tetragonal InGaAlTe$_4$ in I-4
functional: HSE06 hybrid DFT
remark: doubtful: it includes the strain energy of another functional's geometry
energy of mixing from In2AlTe4 and Ga2AlTe4 in the I-42m structure: -10.46 meV/atom

monoclinic Mg$_2$V$_2$O$_7$ in C2/m, P substituting for O (P$_{\mathrm{O}}$) (4-fold site), 1 in 21
functional: mBJ
net spin moment of the cell: 1 μB
largest spin moment on one atom: 0.401 μB

Cl6GeRbSc in P312, neutral Cl vacancy, supercell of 27 atoms
functional: WC
calculated widest gap near the Fermi level: 1.876 eV
calculated gap between filled and empty levels: 0.831 eV

triclinic LiNb$_3$O$_8$ in P1, neutral vacant O site (Va$_{\mathrm{O}}$) (site 4 of 8), 36-atom cell
functional: r2SCAN meta-GGA
net spin moment of the cell: 2 μB

tetragonal IrCo$_2$Al in P4/mmm
functional: GGA-PBEsol
lowest optical phonon at the zone centre (negative if imaginary): 155.0 cm⁻¹

hexagonal LiO in P63/mmc, Rh substituting for Li (site 2 of 2), 1 in 16
functional: SCAN+rVV10
remark: doubtful
net spin moment of the cell: 0.000 μB

tetragonal ScAlGe in I4/mmm, Si substituting for Ge (Si$_{\mathrm{Ge}}$), 1 in 10
functional: BEEF-vdW
density of states within about 0.4 eV of the Fermi level: 0.406 states/eV per atom

BaInGaO4 in Imma
functional: GGA-PBEsol
electron effective mass: 0.28 m_e

hexagonal Zr$_6$SnBi$_2$(10-10) surface in P-62m, 13.3 Å film
functional: r2SCAN meta-GGA
surface energy: 1.4 J/m2

bcc Fe(110) surface, 7.9 Å film
functional: GGA-PBEsol
magnetic moment: 2.3 μB/atom

Hf3CoGe2 in Pnma, (001) surface, 5.1 Å film
functional: HSE06 hybrid DFT
work function: 4.1 eV

SrAu6Ga4 in P-6m2, neutral Ga vacancy (8-fold site), 33-atom cell, from the pure elements
functional: r2SCAN meta-GGA
formation energy: 1.0 eV

cubic Al$_{12}$Si(001) surface in Im-3, 7.6 Å film
functional: HISS
remark: doubtful
density of states within about 0.2 eV of the Fermi level: 0.309 states/eV per atom

KMnVF6 in P312, (11-20) surface, 5.5 Å film
functional: HSE06 hybrid DFT
electron affinity: 2.1 eV

Rb2CdFCl3 in Immm
functional: PET-MAD-S 1.6 (machine-learned potential)
bulk modulus: 27 GPa

monoclinic Co$_2$AsO$_4$Cl in P2$_1$/m, Mo substituting for As (Mo$_{\mathrm{As}}$), 1 in 4
functional: r²SCAN+rVV10
net spin moment of the cell: 23 μB
largest spin moment on one atom: 2.584 μB

orthorhombic FeAg$_3$F$_7$ in Cmmm, neutral vacant Ag site (Va$_{\mathrm{Ag}}$) (8-fold site), 33-atom cell, from the pure elements
functional: rMS-RPBEl
remark: not the ground state; doubtful: it includes the strain energy of another functional's geometry
formation energy: 0.2 eV

tetragonal NiBiO$_4$(110) surface in I4$_1$md, 7.1 Å film
functional: HSE06 hybrid DFT
ionization potential: 7.9 eV

rhombohedral TiCrC(11-20) surface in R3m, 5.9 Å film
functional: GGA-PBEsol
density of states within about 0.2 eV of the Fermi level: 0.874 states/eV per atom

monoclinic Hf$_5$NbIn$_2$ in C2/m, Mg substituting for In (Mg$_{\mathrm{In}}$), 1 in 8
functional: BEEF-vdW
density of states within about 0.4 eV of the Fermi level: 0.940 states/eV per atom

tetragonal Pt$_2$Si
functional: MS-PBEl
density of states within about 0.4 eV of the Fermi level: 0.271 states/eV per atom

Ca6Pd5Ag in Cmmm, neutral Pd vacancy (site 3 of 3), 36-atom cell
functional: HSE06 hybrid DFT
density of states within about 0.4 eV of the Fermi level: 0.299 states/eV per atom

BaRh2GeP, (100) film, about 8 Å thick, with Co for the outermost Rh
functional: HISS
work function: 3.7 eV

tetragonal TaPd in P4/nmm
functional: r²SCAN+SOC
density of states within about 0.4 eV of the Fermi level: 0.564 states/eV per atom

Sc3CP in Cmcm, (110) surface, 10.0 Å film
functional: r²SCAN+D3(BJ)
surface energy: 2.0 J/m2

tetragonal Co$_2$ZnAl$_3$(110) surface in P4/mmm, 6.1 Å film
functional: r2SCAN meta-GGA
calculated band gap: 0.0 eV

Sc4Ag2CuAl in R-3m, (11-20) surface, 9.5 Å film
functional: r2SCAN meta-GGA
density of states within about 0.2 eV of the Fermi level: 0.746 states/eV per atom

HfMn4Ga in F-43m, neutral C interstitial, 24-atom cell, from the pure elements
functional: r2SCAN meta-GGA
remark: doubtful: the cell may not be fully relaxed
formation energy: -0.1 eV

Ca2LaCu in P4mm, Au substituting for Cu, 1 in 8
functional: BEEF-vdW
density of states within about 0.4 eV of the Fermi level: 1.193 states/eV per atom

L12 TmIn$_3$(111) surface, 5.3 Å film
functional: GGA-PBEsol
work function: 3.6 eV

Ag3TeSeS2F in Cm, monoclinic
functional: M06-HF
calculated band gap: 7.1 eV

Fe2Co3Ge in P-3m1, (10-10) surface, 13.8 Å film
functional: HSE06 hybrid DFT
density of states within about 0.2 eV of the Fermi level: 0.161 states/eV per atom
spin polarisation near the Fermi level: 37.59 %
largest spin moment on one atom: 3.311 μB